{"compound": "ScRhPt2", "space_group": "P4/mmm", "method": "rev-vdW-DF2", "D(E) averaged from about 0.4 eV below to about 0.4 eV above EF [states/eV per atom]": 0.796}
{"compound": "Co2Ag3Cu", "space_group": "P3m1", "method": "GGA-PBEsol", "magnetization M [Bohr magnetons per atom]": 0.57}
{"compound": "HfPdCuSi2", "space_group": "I-4m2", "system": "(1 0 0) surface, 5.6 Å film", "method": "v2-sregTM", "D(E) averaged from about 0.2 eV below to about 0.2 eV above EF [states/eV per atom]": 0.759}
{"compound": "elemental manganese (Mn)", "space_group": "Cmcm", "system": "neutral H in an interstitial position, 24-atom cell", "method": "GGA-PBEsol", "largest host-atom relaxation distance [angstrom]": 0.050}